Calculated properties

With rev-vdW-DF2, we obtain for the reaction Nb(N(CH3)2)5* + H* → Nb(N(CH3)2)4* + HN(CH3)2* on Si-terminated NbSi2(10-12) (remark: the saddle is only one stage's, and another may be higher; DFT didn't follow the whole path) a r(Nb···N) of the scissile bond in the transition structure of 2.19 Å, a N–H distance in the transition state, forming bond of 1.65 Å, a modulus of the imaginary harmonic frequency of the transition structure on a rigid slab of 374 1/cm, a Q_ads^TS (Bader, net) of -0.10 e and a zero-point vibrational energy correction to the forward reaction barrier of -0.01 eV.